Computed values

Mg₂Y₃N₄Cl (space group R3̄m, rhombohedral) / r²SCAN / density ρ 4.38 g/cm3 / ΔE vs. competing phases 54 meV/atom / cohesive energy Ec 5.30 eV/atom
InK₃As₂ (space group Ibam, orthorhombic) / r2SCAN+rVV10 / enthalpy of formation -0.60 eV/atom
Na3MgHP2O8 (space group P-1) / HSE06 / theoretical bandgap energy 6.94 eV
CrMnS₂ (space group Pmma, orthorhombic) / r²SCAN / enthalpy of formation -0.95 eV/atom
InBiTe₃ (space group R3m, rhombohedral) / r2SCAN+rVV10 / exfoliation energy normalised by in-plane area 18.7 meV/Å²
Li2MnReO6 (space group R3) / r²SCAN / density ρ 5.84 g/cm3 / cohesive energy Ec 5.09 eV/atom
MnNiLi₂O₄ (space group P2, monoclinic) / r2SCAN+U / enthalpy of formation -1.93 eV/atom
rhombohedral titanous fluoride / r²SCAN / density ρ 3.05 g/cm3 / ΔE vs. competing phases -181 meV/atom / cohesive energy Ec 5.48 eV/atom; vs expt.: density = 2.98 g/cm³, cohesive energy = 5.36 eV per atom (heats of formation)